DFT results

1. MgNi2O4 (Fd-3m): OFR2 (remark: doubtful: it includes the strain energy of another functional's geometry) ΔHf -1.48 eV atom⁻¹
2. BaCaRuGaO₆ (F4̄3m): r²SCAN (remark: not the ground state) ΔHf -2.21 eV atom⁻¹
3. MnNiAl2 (P4/mmm): GAM ΔHf -0.49 eV atom⁻¹
4. Ni4Ag5Cu (P4/mmm): HSE (remark: doubtful: it includes the strain energy of another functional's geometry) ΔHf 0.18 eV atom⁻¹
5. Al₄NbGa₃ (I4/mmm): PET-OMat-S (machine-learned potential) ΔHf 0.00 eV atom⁻¹
6. MgHgZn8Se6Te4 (C2): PET-OMat-S (machine-learned potential) ΔHf -0.60 eV atom⁻¹
7. Ti₃Ru₂Ga₃ (P6̄2m): GGA-PBEsol ΔHf -0.49 eV atom⁻¹
8. La₂MoWN₆ (R3): LDA (remark: doubtful: it includes the strain energy of another functional's geometry) ΔHf -1.31 eV atom⁻¹